Al₆As₄PSb (space group Cm, No. 8)
functional: LDA
remark: doubtful: it includes the strain energy of another functional's geometry
ΔH_mix relative to Al₃PAs₂ (Imm2) and Al₃SbAs₂ (Imm2): 8.717 meV per atom